We ran r²SCAN+rVV10 on a top Sn atom (originally bonded to 6 F) carrying 3 hfac (the surface has 3 F fewer) on (001) SnF4 (1.65 nm² cell) (remark: a state may be metastable; crowded by its periodic images) and found that its atoms-in-molecules (AIM) Bader charge of Sn is 2.69 e, its total net charge on the ligands (Bader) is -1.82 e, its Δz of the Sn atom (positive outward) is 3.72 angstrom, its shortest Sn-surface bond distance, d_min is 2.06 angstrom and its CN of Sn to the surface (remaining bonds, excluding ligands) is 1.